First-principles data

With PBEsol0, we obtain for CoAsO4 (C2/m, monoclinic) a computed VBM–CBM gap of 4.9 eV.